| compound | system | theory | min. d(H···N), H-bond with surface O-H as the donor [angstrom] | largest change in silicon-nitrogen bond length on adsorption [angstrom] | largest change in carbon-nitrogen bond length on adsorption [angstrom] |
|---|---|---|---|---|---|
| Si(NMe2)4 adsorbed on α-cristobalite SiO2(101) with 4.9 single silanols per nm² | intact molecule, surface coverage 0.61 nm^-2 | r2SCAN+rVV10 | 1.65 | 0.041 | 0.022 |